Calculated properties

* intragranular diffusion of C in bulk Ru: RPBE (remark: the same calculation in r2SCAN missed its lab check) ΔEm, C interstitial 1.39 eV
* C diffusion along the Σ13 (431)[-111] symmetric tilt grain boundary in fcc Cu: RPBE (remark: the same calculation in r2SCAN missed its lab check) C interstitial migration barrier along [-111] 0.70 eV, C interstitial migration barrier along [2-57] 0.98 eV